compound & case & functional & remark & result \\
\hline
(101) surface of α-cristobalite SiO$_2$ with a single-silanol density of 4.9 nm⁻² & Si atom (in C3H7O2Si; bonded to O and 2 C, and to O of the surface) of the adsorbed product of the step O-SiMe2(NMe2)* + HCOOH → O-SiMe2(O2CH)* + HNMe2 (earlier: SiMe2(NMe2)2 binds at O-H and loses NMe2 as HNMe2), coverage 0.61 per nm² & r2SCAN ΔSCF on r2SCAN+rVV10 geometries & not checked against measurements; the product may have lower forms & XPS chemical shift of Si 2p3/2 relative to silicon bonded to 2 N and 2 C in gaseous BDMADMS 1.95 eV; initial-state part of the Si 2p3/2 shift (relative to Si bonded to 2 N and 2 C in gaseous SiMe2(NMe2)2) 2.18 eV; final-state (screening) part of the Si 2p3/2 shift (relative to Si bonded to 2 N and 2 C in gaseous SiMe2(NMe2)2) -0.23 eV \\
amorphous HfO$_2$ with a surface OH density of 6.7 nm⁻² & Si atom (bonded to N and 3 C) of intact adsorbed trimethyl(pyrrolidino)silane, coverage 0.84 per nm² & PBEsol ΔSCF on r2SCAN+rVV10 geometries & not checked against measurements; one small patch, and a learned potential made the glass & core-level Si 2p3/2 binding-energy shift (relative to Si bonded to N and 3 C in gaseous SiMe3(NC4H8)) -0.42 eV \\
amorphous Al$_2$O$_3$ with a surface OH density of 7.2 nm⁻² & Si atom (bonded to O and 3 C) of intact adsorbed SiMe3(OEt), coverage 0.90 per nm² & r2SCAN ΔSCF on r2SCAN+rVV10 geometries & not checked against measurements; one small patch, and a learned potential made the glass; the surface is metastable, as it has a lower form & core-level Si 2p3/2 binding-energy shift (relative to Si bonded to O and 3 C in gaseous SiMe3(OEt)) 0.51 eV; initial-state part of the Si 2p3/2 shift (relative to Si bonded to O and 3 C in gaseous SiMe3(OEt)) 1.27 eV; final-state (screening) part of the Si 2p3/2 shift (relative to Si bonded to O and 3 C in gaseous SiMe3(OEt)) -0.76 eV \\
(2×2)-O/Ru(0001) (0.25 ML, hcp hollow) & Si atom (in C4H12N2Si; bonded to 2 N, and to O and Ru of the surface) of reacted SiH2(NMe2)2 (split into C4H12N2Si (on O and Ru) and 2 × H (on Ru)), coverage 0.99 per nm² & r2SCAN ΔSCF on r2SCAN+rVV10 geometries & not checked against measurements; other products may be lower & core-level Si 2p3/2 binding-energy shift (relative to Si bonded to 2 H and 2 N in gaseous SiH2(NMe2)2, after adding the adsorbate-free surface's work function) -0.69 eV; initial-state part of the Si 2p3/2 shift (relative to Si bonded to 2 H and 2 N in gaseous SiH2(NMe2)2, after adding the adsorbate-free surface's work function) 1.86 eV; final-state (screening) part of the Si 2p3/2 shift (relative to Si bonded to 2 H and 2 N in gaseous SiH2(NMe2)2, after adding the adsorbate-free surface's work function) -2.55 eV \\